With DFT (r2SCAN), we obtain for La2TiIr3Si4 [P-4m2, #115] a lattice constant a of 4.188 Å and a lattice constant c of 10.37 Å.

With DFT (r2SCAN), we obtain for a silicon atom occupying a phosphorus lattice site in a sheet of RhPCl2 (1 in 9) a lattice constant a of 3.476 Å, an out-of-plane distance between the outermost atoms of 4.915 Å, an average of the 4 shortest interatomic distances from the doping site of 2.258 Å and a relative variation of the area per atom of -0.417 %.